## C16H12BF4FeNO2 [P-1], 57Fe Mössbauer spectrum
r²SCAN+rVV10 results
Fe Mössbauer isomer shift with respect to α-iron: -0.02 mm/s
QS(Fe): 1.41 mm/s
electric field gradient Vzz at Fe: 8.00 ×10²¹ V/m²
EFG asymmetry (Fe): 0.61

## FeOsTe4 [P2/m], recoil-free γ-ray resonance absorption by iron-57
DFT-r2SCAN results
Fe Mössbauer isomer shift with respect to α-iron: 0.47 mm/s
QS(Fe): 0.31 mm/s
electric field gradient Vzz at Fe: 1.80 ×10²¹ V/m²
EFG asymmetry (Fe): 0.57

## C12H11ClFeO [P2_1], recoil-free γ-ray resonance absorption by iron-57
r²SCAN+rVV10 results
Fe Mössbauer isomer shift with respect to α-iron: 0.39 mm/s
QS(Fe): 1.79 mm/s
electric field gradient Vzz at Fe: 10.6 ×10²¹ V/m²
EFG asymmetry (Fe): 0.26

## Yb4Mg4Fe3H22 [P-43m], 57Fe Mössbauer spectrum
DFT-r2SCAN results
Fe Mössbauer isomer shift with respect to α-iron: 0.00 mm/s
QS(Fe): 0.12 mm/s
electric field gradient Vzz at Fe: 0.74 ×10²¹ V/m²
EFG asymmetry (Fe): 0.00

## Ta2FePtSn2 [I-42d], recoil-free γ-ray resonance absorption by iron-57
DFT-r2SCAN results
Fe Mössbauer isomer shift with respect to α-iron: -0.07 mm/s
QS(Fe): 0.13 mm/s
electric field gradient Vzz at Fe: 0.79 ×10²¹ V/m²
EFG asymmetry (Fe): 0.00

## C10H16FeN6O2 [Cc], 57Fe Mössbauer spectrum
r²SCAN+rVV10 results
Fe Mössbauer isomer shift with respect to α-iron: -0.34 mm/s
QS(Fe): 0.96 mm/s
electric field gradient Vzz at Fe: 5.41 ×10²¹ V/m²
EFG asymmetry (Fe): 0.65

## Sr2Fe(CN)2 [Ibam], recoil-free γ-ray resonance absorption by iron-57
DFT-r2SCAN results
Fe Mössbauer isomer shift with respect to α-iron: -0.04 mm/s
QS(Fe): -1.39 mm/s
electric field gradient Vzz at Fe: -8.35 ×10²¹ V/m²
EFG asymmetry (Fe): 0.10

## TiNbMnFe [F-43m], recoil-free γ-ray resonance absorption by iron-57
DFT-r2SCAN results
Fe Mössbauer isomer shift with respect to α-iron: -0.28 mm/s
QS(Fe): 0.00 mm/s

## C33H33Fe3MoO3P3 [R3], recoil-free γ-ray resonance absorption by iron-57
r²SCAN+rVV10 results
Fe Mössbauer isomer shift with respect to α-iron: 0.40 mm/s
QS(Fe): 1.90 mm/s
electric field gradient Vzz at Fe: 11.4 ×10²¹ V/m²
EFG asymmetry (Fe): 0.10

## TiFeRuSi [F-43m], recoil-free γ-ray resonance absorption by iron-57
DFT-r2SCAN results
Fe Mössbauer isomer shift with respect to α-iron: 0.29 mm/s
QS(Fe): 0.00 mm/s

## π-phase Mg3FeAl9Si5, recoil-free γ-ray resonance absorption by iron-57
DFT-r2SCAN results
Fe Mössbauer isomer shift with respect to α-iron: 0.00 mm/s
QS(Fe): 0.12 mm/s
electric field gradient Vzz at Fe: 0.71 ×10²¹ V/m²
EFG asymmetry (Fe): 0.00

## C12H18FeO6Sn [P-1], recoil-free γ-ray resonance absorption by iron-57
r²SCAN+rVV10 results
Fe Mössbauer isomer shift with respect to α-iron: -0.29 mm/s
QS(Fe): 2.47 mm/s
electric field gradient Vzz at Fe: 14.8 ×10²¹ V/m²
EFG asymmetry (Fe): 0.16

## LiTaFeGe [F-43m], recoil-free γ-ray resonance absorption by iron-57
DFT-r2SCAN results
Fe Mössbauer isomer shift with respect to α-iron: 0.00 mm/s
QS(Fe): 0.00 mm/s

## ScFePH [P4/nmm], recoil-free γ-ray resonance absorption by iron-57
DFT-r2SCAN results
Fe Mössbauer isomer shift with respect to α-iron: 0.33 mm/s
QS(Fe): 0.44 mm/s
electric field gradient Vzz at Fe: 2.67 ×10²¹ V/m²
EFG asymmetry (Fe): 0.00
Fe spin moment within the atomic sphere: 2.71 Bohr magnetons

## FeAl3 [P4_2/mnm], recoil-free γ-ray resonance absorption by iron-57
DFT-r2SCAN results
Fe Mössbauer isomer shift with respect to α-iron: 0.03 mm/s
QS(Fe): 0.33 mm/s
electric field gradient Vzz at Fe: 1.75 ×10²¹ V/m²
EFG asymmetry (Fe): 0.93

## TiFeCoGa [F-43m], recoil-free γ-ray resonance absorption by iron-57
DFT-r2SCAN results
Fe Mössbauer isomer shift with respect to α-iron: 0.16 mm/s
QS(Fe): 0.00 mm/s

## Ta4FeNi [I422], recoil-free γ-ray resonance absorption by iron-57
DFT-r2SCAN results
Fe Mössbauer isomer shift with respect to α-iron: -0.50 mm/s
QS(Fe): -0.05 mm/s
electric field gradient Vzz at Fe: -0.29 ×10²¹ V/m²
EFG asymmetry (Fe): 0.00

## MgFeCoP2 [I-4m2], recoil-free γ-ray resonance absorption by iron-57
DFT-r2SCAN results
Fe Mössbauer isomer shift with respect to α-iron: 0.20 mm/s
QS(Fe): -0.53 mm/s
electric field gradient Vzz at Fe: -3.16 ×10²¹ V/m²
EFG asymmetry (Fe): 0.00

## Cs2YbFe(CN)6 [Fm-3m], recoil-free γ-ray resonance absorption by iron-57
DFT-r2SCAN results
Fe Mössbauer isomer shift with respect to α-iron: -0.20 mm/s
QS(Fe): 0.00 mm/s

## FeRhIr2 [P4/mmm], 57Fe Mössbauer spectrum
DFT-r2SCAN results
Fe Mössbauer isomer shift with respect to α-iron: 0.08 mm/s
QS(Fe): -0.29 mm/s
electric field gradient Vzz at Fe: -1.76 ×10²¹ V/m²
EFG asymmetry (Fe): 0.00
Fe spin moment within the atomic sphere: 3.03 Bohr magnetons

## C16H12FeN8 [C2/c], 57Fe Mössbauer spectrum
r²SCAN+rVV10 results
Fe Mössbauer isomer shift with respect to α-iron: 0.38 mm/s
QS(Fe): -0.37 mm/s
electric field gradient Vzz at Fe: -2.18 ×10²¹ V/m²
EFG asymmetry (Fe): 0.31

## TiFeGe [I4/mmm], recoil-free γ-ray resonance absorption by iron-57
DFT-r2SCAN results
Fe Mössbauer isomer shift with respect to α-iron: 0.21 mm/s
QS(Fe): -0.45 mm/s
electric field gradient Vzz at Fe: -2.63 ×10²¹ V/m²
EFG asymmetry (Fe): 0.47
Fe spin moment within the atomic sphere: 2.74 Bohr magnetons

## FeNi [Fd-3m], recoil-free γ-ray resonance absorption by iron-57
DFT-r2SCAN results
Fe Mössbauer isomer shift with respect to α-iron: 0.03 mm/s
QS(Fe): 0.00 mm/s
Fe spin moment within the atomic sphere: 2.93 Bohr magnetons

## FeAt3O9 [P6_3], recoil-free γ-ray resonance absorption by iron-57
DFT-r2SCAN results
Fe Mössbauer isomer shift with respect to α-iron: 0.47 mm/s
QS(Fe): 0.00 mm/s
electric field gradient Vzz at Fe: 0.006 ×10²¹ V/m²
EFG asymmetry (Fe): 0.00
Fe spin moment within the atomic sphere: 3.89 Bohr magnetons